With HSE, we obtain for In (indium) in #63 (remark: doubtful: it includes the strain energy of another functional's geometry) a total-energy difference E − E_I4/mmm of 5.38 meV per atom.
Calculations on BaO2 (barium peroxide) in #225 with RPA@r2SCAN (remark: doubtful: it includes the strain energy of another functional's geometry) yield a total-energy difference E − E_I4/mmm of 816.0 meV per atom.
With r²SCAN, we obtain for RbCuS in #63 a total-energy difference E − E_I4/mmm of -19.59 meV per atom.
Calculations on Pt2CuIn in #47 with GGA-PBEsol yield a total-energy difference E − E_I4/mmm of 44.00 meV per atom, a Poisson's ratio (Voigt–Reuss–Hill average) of 0.356, a polycrystalline longitudinal sound velocity of 4.249 km s⁻¹, a polycrystalline transverse sound velocity of 2.008 km s⁻¹ and a Debye temperature Θ_D from the average sound velocity of 271.7 K.
With HSE03, we obtain for PdCu3 in #194 (remark: doubtful: it includes the strain energy of another functional's geometry) a total-energy difference E − E_I4/mmm of -2.55 meV per atom.
With MS2, we obtain for WNi3 in #194 (remark: doubtful: it includes the strain energy of another functional's geometry) a total-energy difference E − E_I4/mmm of 52.67 meV per atom.